At the r2SCAN+rVV10 level, the reaction OH(surface) + 1/2 Cl2(g) → Cl(surface) + 1/2 O2(g) + 1/2 H2(g) on silicon (100)-(2×1) whose dimers each hold one OH and one hydrogen, all OH on the same side of the row, after 0.8 OH per nm² are replaced by chlorine (1.18 nm² cell) (remark: this method missed its lab check on metals) shows a mean reaction energy (from zero up to this coverage) of 1.33 eV.